Calculated properties

1. Zr3Te [I-4], at the r2SCAN equilibrium geometry: GGA-PBEsol areal ballistic conductance for transport normal to the (001) plane 0.173 ×10¹⁵ S/m², areal ballistic conductance for transport normal to the (100) plane 0.178 ×10¹⁵ S/m², areal ballistic conductance for transport normal to the (110) plane 0.184 ×10¹⁵ S/m², areal ballistic conductance for transport normal to the (101) plane 0.180 ×10¹⁵ S/m², areal ballistic conductance for transport normal to the (111) plane 0.184 ×10¹⁵ S/m²
2. bare Si(100) p(2×2) surface with tilted dimers, surface Si atom (bonded to H and 3 Si; 0.3 Å below the adsorbate-free surface's top heavy atom) beside reacted EtSH (split into C2H5S (on Si) and H (on Si)), coverage 0.85 × 10¹⁴ cm⁻²: PBEsol ΔSCF on r2SCAN+rVV10 geometries (remark: its lab check passed, but had no case like this; other products may be lower) Si 2p3/2 XPS binding energy referred to the vacuum level of the surface before adsorption and calibrated to a single measured peak 104.37 eV, ΔBE(Si 2p3/2) vs. the substrate peak 0.03 eV